Calculated properties

1. IrF4 (Fdd2), +1% biaxial strain in the (100) plane: MACE-MPA-0 (machine-learned potential) (remark: doubtful: it relaxed to a cell whose proportions differ from the given one's by over 8%) volume 14.3 Å³/atom